We ran r2SCAN on a (010) slab of strontium yttrium protactinium oxide Sr2YPaO6 in P21/c and found that its specific surface energy is 1.20 J/m^2.
When RbMgF3 in Cmcm is calculated with HSE06, the calculated energy gap is 8.67 eV.
When a (100) slab of Na2PdPtIn intermetallic in Imm2 is calculated with RPBE (remark: on (100), C next to Pd and Pt, O to In and Na), the RPBE activation energy for CO2* dissociation is 1.83 eV, the RPBE energy barrier for dissociative chemisorption of CO2(g) is 1.37 eV, the final-state energy E_FS for CO2 dissociation (adjacent fragments, RPBE) is 1.30 eV and the transition-state energy E_TS for dissociative adsorption of CO2 with the RPBE functional is 1.37 eV.
When 2H-NbTe2 in P63/mmc is calculated with r2SCAN+rVV10, the exfoliation energy per unit area is 22.1 meV/Å² and the exfoliation energy excluding the vdW contribution is 4 meV/Å².
When Rb2BeSiTe2Se2 in C2/c is calculated with PBEsol, the average surface energy of the equilibrium crystal shape is 0.15 J/m^2, the Wulff area fraction of the main facet family is 46 %, the Wulff shape flatness is 1.05, the elongation of the equilibrium morphology is 3.66, the sphericity of the equilibrium crystal shape is 0.76 and the formation energy E_f of 5 nm NPs is -0.692 eV per atom.
When CoBe2 intermetallic in Cmmm is calculated with r2SCAN, the formation energy per atom is -0.19 eV per atom.
When Al3TlRbCs3S8 in P-1 is calculated with HSE06, the calculated energy gap is 2.66 eV.
When the indium telluride In7Te10 in R32 is calculated with r2SCAN+rVV10, the calculated energy gap is 1.35 eV.
When Ti2Al6Mg6SrO20 in R-3 is calculated with r2SCAN+U, the B_0 is 176 GPa.
We ran r2SCAN on the calcium oxide CaO2 in C2/c and found that its density is 3.15 g/cm^3, its ΔE vs. competing phases is -2 meV/atom and its cohesive energy per atom is 4.75 eV per atom. When CaO2 (I4/mmm) is measured, the density is 3.23 g/cm³.
We ran r2SCAN on Al4CaSr6O12Te in P4/mmm and found that its elastic shear modulus is 72 GPa and its elastic modulus is 180 GPa.
We ran evGW0 from r2SCAN on B2O3 in C2/c and found that its minimum direct band gap (evGW0) is 9.97 eV.
We ran r2SCAN on a (211) slab of silver scandium vanadium oxide Ag3Sc2V3O12 in Ia-3d (remark: may be polar) and found that its specific surface energy is 1.17 J/m^2.
We ran r2SCAN on SrWN2 in P63/mmc and found that its formation energy per atom is -0.79 eV per atom.
We ran r2SCAN on rock-salt HfC in Fm-3m and found that its density is 12.66 g/cm^3, its ΔE vs. competing phases is -79 meV/atom, its cohesive energy per atom is 8.07 eV per atom and its D(E_F) is 0.12 per eV per atom. Measurements on HfC (Fm-3m) find a density of 12.7 g/cm³ (face-centred cubic, theoretical density) and a cohesive energy of 8.225 eV per atom (NaCl type).
We ran r2SCAN+rVV10 on Be2GeTe4(110) in P-42c and found that its specific surface energy is 0.55 J/m^2.